Task: estimate the the RPA on the volume (on r2SCAN's orbitals) result for Y4Zr3O12 (P-1).
Answer: V_RPA 13.22 Å3/atom

Task: estimate the the RPA on the volume (on r2SCAN's orbitals) result for Ba2O(OH)2 (C2/m).
Answer: V_RPA 15.35 Å3/atom

Q: What does the RPA on the volume (on r2SCAN's orbitals) give for La2Ru5B4 (Fmmm)?
A: The V_RPA is 14.37 Å3/atom.

Q: What does the RPA on the volume (on r2SCAN's orbitals) give for Th3B2C3 (P2/m)?
A: The V_RPA is 15.96 Å3/atom.